## amorphous-phase SiO2, one Kr atom
r²SCAN+rVV10 results
remark: not checked against measurements; a learned potential made the glass
median percolation barrier for permeation through 5 glass cells, each measured from the free gas: 1.62 eV
ZPE-corrected permeation barrier (highest point on the lowest-barrier path through the glass, relative to the free gas, median of 5 cells): 1.64 eV
median diffusion barrier over 5 cells (highest point on the lowest-barrier path through the glass, relative to the lowest-energy site): 1.89 eV
ZPE-corrected diffusion barrier (highest point on the lowest-barrier path through the glass, relative to the most stable site, median of 5 cells): 1.90 eV